tetragonal CrB (100) surface, 5.8 Å thick film | DFT-r2SCAN (remark: doubtful) | work function Φ 4.66 eV; vs expt.: CrB (Cmcm): work function 3.03 eV (298 K)
Y₂Ni₂Se (112̄0) surface [R3̄m], 7.8 Å thick film | DFT-PBEsol | work function Φ 3.55 eV
Np₂Pt₂In (100) surface [P4/mbm], 3.8 Å thick film | DFT-PBEsol (remark: not the ground state) | work function Φ 3.44 eV
ScZrIn (101̄0) surface [P6₃/mmc], 13.0 Å thick film | HSEsol+SOC | work function Φ 3.62 eV